Ca3Hg2, (100) film, about 8 Å thick, with Ag for the outermost Hg / GGA-PBE / WF: 2.90 eV
Ga1 In1 Se2 (P6₃mc) / DFT-LDA / calculated widest DOS gap near the Fermi level E_F: 0.218 eV / calculated highest occupied to lowest unoccupied eigenvalue gap: 0.218 eV
Al1 Cu1 (P4/mmm) / SevenNet-l3i5 (machine-learned potential) (remark: doubtful: it relaxed to a cell whose proportions differ from the given one's by over 8%) / formation energy per atom: -0.21 eV per atom; vs observed: Al1 Cu1 (C2/m): formation enthalpy -9.8 kcal/mol (298 K)
Fe1 Ni3 (I4/mmm), Pt-on-Ni substitution (site 1 of 2), substitution level 1/24 / MACE-MPA-0 (machine-learned potential) / ΔE_sub: -0.23 eV
lithium calcium silicate (I4̄2m), (100) surface plane, 5.0 Å thick layer / BLYP+D3(BJ) / EA: 2.77 eV
Ge1 Sb4 Se4 Sn1 Te4 (Cm) / optB88-vdW / formation energy per atom: -0.21 eV per atom
Si2 Sn1 (P3m1), (112̄0) surface plane, film thickness: 6.2 Å, termination: H / HSE06@PBE / ionisation energy: 5.13 eV
antimony, (0001) film, ≈15-Å-thick layer / GGA-PBEsol / a: 4.311 angstrom / nearest-neighbor distance averaged over all atoms: 2.921 angstrom / thickness excluding van der Waals radii: 12.69 angstrom
SrZnAlSi2 (P3m1), (11-20) surface, 6.2 Å film / PBE+D4 / WF: 3.50 eV
θ-aluminum oxide (C2/m), (001) surface plane, 16.5 Å thick layer / PBEsol+D3 / ionisation energy: 6.70 eV
hexagonal La2O3 (P-3m1), (0001) surface, 12.1 Å film / GGA-PBE / surface formation energy: 0.67 J m⁻²
I3 P3 Pt4 Tl2 (P3m1) / PET-OMAD-S (machine-learned potential) / Hill-averaged shear modulus G_H: 20.40 GPa / VRH-averaged elastic modulus E: 52.98 GPa / elastic stiffness c11: 87.11 GPa / elastic stiffness c12: 37.91 GPa / elastic stiffness c13: 28.45 GPa / elastic stiffness c33: 49.90 GPa